Simulation summary

iridium thermal ALD on Ir(100), precursor Ir(CH2CHCH2)3, second reactant O3, third reactant H2, doses: 10 Pa for 2 s then 100 Pa for 10 s then 100 Pa for 10 s, with 5 s purges / a mean-field microkinetic model on r2SCAN+rVV10//rev-vdW-DF2 (worse than guessing on published processes) (remark: this model missed its lab check; the model has no sink for the precursor's carbon, so any that stays limits growth; self-limited growth; the cycles swing, perhaps falsely, and their mean is taken) / net areal density of Ir atoms added per cycle at 100 °C 0.55 atoms/nm²